Computed values

Crystal & Space group & System & Theory & Remark & Local p-channel spin population (PAW-sphere projection) [electrons] \\
\hline
wurtzite AlN & P63mc & Ca on Al's site next to Zn on Al's site, charge -1, spin 1/2, about Cs symmetry, nucleus: N with 2 Al at 1.85 to 1.86 Å, 1 Zn at 2.03 Å and 1 Ca at 2.19 Å, with the most spin & HSE06 & - & 0.489 \\
α-quartz silica & No. 154 & tellurium-for-oxygen substitution (Te_O), charge +1, spin 1/2, about C1 symmetry, nucleus: O with 2 Si at 1.60 to 1.62 Å, 3.07 Å from the atom with the most spin & HSE06 & - & 0.014 \\
monoclinic hafnium oxide & - & silicon–indium defect pair (Si_Hf–In_Hf), charge 0, spin 1/2, about C1 symmetry, nucleus: O with 1 Si at 1.73 Å and 1 Hf at 2.22 Å, with the most spin & HSE06 & a lower, rearranged state exists & 0.435 \\
wurtzite gallium nitride & No. 186 & phosphorus–iron defect pair (P_N–Fe_Ga), charge -1, spin 2, about Cs symmetry, nucleus: N with 4 Ga at 1.95 to 1.98 Å, 2.79 Å from the atom with the most spin & HSE06 & - & 0.014 \\
β-Ga2O3 & C2/m & Li on Ga's site next to a vacancy of O, charge +1, spin 1/2, on the Ga site with 4 O at a mean 1.84 Å and the O site with 3 Ga at a mean 1.91 Å, about C1 symmetry, nucleus: O with 1 Li at 1.87 Å and 2 Ga at 1.89 to 2.03 Å, with the most spin & HSE06 & - & 0.668 \\
alpha-alumina & No. 167 & rhodium-for-aluminum substitution (Rh_Al), charge -1, spin 1/2, about C1 symmetry, nucleus: O with 3 Al at 1.82 to 1.98 Å and 1 Rh at 2.07 Å, 2.07 Å from the atom with the most spin & HSE06 & - & 0.007 \\
rock-salt magnesium oxide & - & gallium–boron defect pair (Ga_Mg–B_Mg), charge +1, spin 1/2, about Cs symmetry, nucleus: O with 5 Mg at 1.97 to 2.05 Å, 2.76 Å from the atom with the most spin & HSE06 & this charge is never the stable one & 0.020 \\
wurtzite zinc oxide & - & sulfur–nitrogen defect pair (S_O–N_O), charge +2, spin 1/2, about C1 symmetry, nucleus: O with 4 Zn at 1.95 to 2.00 Å, 3.85 Å from the atom with the most spin & HSE06 & - & 0.033 \\